DFT results

We ran r2SCAN on r2SCAN+rVV10 geometries on a surface Ir atom (bonded to 9 Ir, and to Cl of the adsorbate; level with the adsorbate-free surface's top heavy atom; one of 4 alike) beside reacted SiMeCl3 (split into CH3Cl2Si (on Ir) and Cl (on Ir)) on pristine iridium (111) substrate (coverage = 0.98/nm2) (remark: other products may be lower) and found that its Bader atomic charge q(Ir) in the electronic ground state is 0.04 e, its final-state Bader charge of Ir, including the core-hole charge is -0.11 e and its initial-state ΔBE(Ir 4f7/2) range across like atoms (max − min) is 0.12 eV.